Calculated properties

HSE06 on r²SCAN geometries run on am-InGaZnO4, O atom (bonded to 1 In, 1 Ga and 1 Zn; 3.08 Å from the defect) at an O vacancy (charge 0; the missing O was bonded to 1 In, 1 Ga and 1 Zn; nearest metals Ga at 1.7 Å, Zn at 1.8 Å, In at 2.4 Å, Zn at 3.2 Å and In at 3.4 Å) (remark: such values missed their lab check; a learned potential made the glass) finished: ¹⁷O quadrupole coupling C_Q (eQV_zz/h) = 3.56 MHz
r²SCAN+rVV10 run on hydroxylated m-HfO2(001) at a bridging OH coverage of 7.6 nm⁻², C atom (in C6H18HfN3; bonded to 3 H and N; one of 6 alike) of the adsorbed product of the step O-H* + Hf(NMe2)4 → O-Hf(NMe2)3* + HNMe2, surface concentration Γ = 0.95 nm⁻² (remark: the product may have lower forms) finished: smallest bonded C–H distance = 1.09 Å, longest C–H bond length = 1.10 Å, C-N bond distance = 1.45 Å, height h above the top non-H atom of the adsorbate-free slab = 4.0 Å
PBEsol run on amorphous SiO2 with 4.1 OH/nm², band of the rock of CH2 bonded to C and Si (mixed with the rock of CH2 bonded to two C; the lower in wavenumber of 2 such; one mode per cell) at the reacting site after the step O-H* + Si(nPr)(OMe)3 → O-Si(nPr)(OMe)2* + MeOH, 1.5 nm² per periodic cell (remark: not checked against measurements; one small patch, and a learned potential made the glass; the product may have lower forms; less sure, as it couples to atoms that were held; rough, from few k-points) finished: IIR per cell (in-plane, x + y) = 14 km/mol
r²SCAN+rVV10 run on organosilicate glass (SiCOH) with two methyl groups to three Si (modelled as Si27C18O45H54), one HF molecule, at one cell's bottleneck, centred 1.49 Å from the nearest atom of the undisturbed glass, closest contact H to O 1.56 Å, at the transition state (remark: the glass is a bond-switching model; what the saddle joins is unconfirmed; a lower path may be missing; the top is approximate, as no saddle converged) finished: net Bader charge on the molecule = -0.05 e, bond length of the molecule = 0.964 Å, maximum host-atom displacement = 1.06 Å, glass strain energy = 0.34 eV
ωB97M-V//PBE0-D3(BJ) run on gas-phase reaction Ir(hfac)(chd) + H2 → IrH(chd) + Hhfac, chd: 1,3-cyclohexadiene, hfac: hexafluoroacetylacetonato (remark: not checked against measurements) finished: ΔH_298K for the reaction = 176.4 kJ/mol, ΔG_rxn at 298 K and 1 bar = 152 kJ/mol, ΔG_rxn at 500 K and 1 bar = 133 kJ/mol, ΔG_rxn at 700 K and 1 bar = 115 kJ/mol
HSE06+rVV10 on r²SCAN+rVV10 geometries run on free-standing monolayer 1H-MoS2 with two S vacancies, one in each face and as close as they can be, at 4% biaxial tension, periodically repeated sheet, 79 atoms in the repeat unit finished: absolute HOMO level on the vacuum scale = -6.15 eV, lowest unoccupied level relative to vacuum = -5.05 eV
HSE06 run on c-elemental silicon, germanium–vacancy complex (Ge_{Si}–V_{Si}), lowest formation energy configuration for each q (remark: the spin is unsure) finished: trap level Et − Ev (+1/0) = 0.15 eV, shift per unit pressure of the (+1/0) defect level measured from the valence band edge, ET − EV = -80 meV/GPa, linear pressure coefficient of E_CBM − ε(+1/0) = 62 meV/GPa
rev-vdW-DF2 run on decomposition of SiH3* into SiH2* and H* over Ni/Si-terminated NiSi(010) (lattice constants ordered b < a < c) (remark: not checked against measurements; a pose with a barely broken bond is lower) finished: ΔrE for separately adsorbed species = -0.71 eV
HISS run on oxygen-vacancy–nitrogen complex near the interface of an amorphous HfO2 film on amorphous InGaZn4O7, a-HfO2 side of interface 1, d = 1.0 Å (remark: one site in one model; the defect moves or rebonds away from this site; a lower structure may be missing; a nearby site is lower; a lower state of another sort isn't counted; includes a wider rearrangement of the stack; not checked against measurements) finished: energy change on passivation, atoms exchanged with N2 molecules, Fermi level at midgap of amorphous InGaZn4O7 (negative if exothermic) = 3.22 eV, ΔE of the reaction defect + NH3 → passivated defect + 3/2 H2 at EF = midgap of amorphous InGaZn4O7 (ΔE < 0 exothermic) = 4.44 eV
r²SCAN+rVV10 run on a free-standing (001) film of 6 cation layers cut from θ (C2/m) Al2O3, indexed on a 11.8 × 2.9 × 5.6 Å cell, 2×1 cell, with 1 × (O added as a peroxide) on each face per 34 Å² cell (remark: not checked against measurements; rough) finished: E(triplet) − E(singlet) = 3.7 eV
LAK on r²SCAN geometries run on amorphous InGaZnO_x (In/Ga/Zn molar ratio 3/1/2), O atom (bonded to 2 In and 1 Zn at 1.89 to 2.17 Å), pristine, quenched model 2 (remark: such values missed their lab check; a learned potential made the glass) finished: ¹⁷O quadrupole coupling C_Q (eQV_zz/h) = 4.40 MHz
PBEsol on r²SCAN geometries run on monoclinic HfO2(010) between TiN(001) electrodes with 3.7 more O per nm², interstitial H (2.2 Å into the monoclinic HfO2(010) from the electrode's outer plane; nearest its centre are H at 0.0 Å, O at 1.0 Å and O at 2.0 Å) in a stack (remark: atoms' shifts narrowly missed their lab check; one small model of the interface) finished: initial-state contribution to the defect-induced O 1s binding-energy shift of an atom 3.3 Å from the defect's center = -0.28 eV, initial-state contribution to the defect-induced Hf 4f binding-energy shift of an atom 3.4 Å from the defect's center = 0.04 eV, defect-induced initial-state O 1s binding-energy shift averaged over 2 atoms 3.6 Å from the defect center = -0.01 eV
r²SCAN+rVV10 run on amorphous Ta2O5 with 4.7 OH/nm², reaction O-H* + MoCl5 → O-MoCl4* + HCl at a full inhibitor layer of butanethiol (bound by BuSH + OH* → C4H9S* + H2O; 3.1 per nm²), in-plane cell area 1.27 nm² (remark: not checked against measurements; from a constrained structure, not a true saddle; one patch of a glass that a learned potential made; the reference layer relaxed to a lower form; the slab has a lower form) finished: activation energy from the adsorbed state = 0.89 eV
HSE06 run on In4AsP3 (P-43m), B on P's site, an ordered alloy finished: emission linewidth at 300 K for electron capture by the -1 charge state = 0.28 eV
r2SCAN run on amorphous InGaZnO_x (In/Ga/Zn molar ratio 4/2/3), O atom (bonded to 3 In and 1 Zn; 3.55 Å from the defect) at an O vacancy holding two H (charge +2; as one H on metal and a hydroxyl; the missing O was bonded to 2 In and 2 Ga; nearest metals Ga at 1.8 Å, Ga at 2.2 Å, In at 2.4 Å, In at 2.5 Å and Zn at 3.5 Å) (remark: such values missed their lab check; a learned potential made the glass) finished: ¹⁷O quadrupole coupling C_Q (eQV_zz/h) = -1.45 MHz, electric field gradient asymmetry parameter = 0.60
r2SCAN run on amorphous gallium zinc oxide with an atomic Ga:Zn ratio of 5:1, O atom (bonded to 3 Ga; 3.98 Å from the defect) at interstitial H (charge +1; as a hydroxyl; nearest metals Ga at 2.3 Å, Ga at 2.4 Å, Zn at 2.4 Å, Ga at 2.7 Å and Ga at 2.8 Å) (remark: not checked against measurements; a learned potential made the glass; without the cell's charged background, about 0.2 eV higher per unit of positive charge; with the core hole its sign may differ) finished: initial-state O 1s binding energy relative to the average for oxygen in the defect-free film = 0.09 eV, initial-state O 1s core-level shift (CLS) from the same atom's binding energy in the pristine structure = -0.18 eV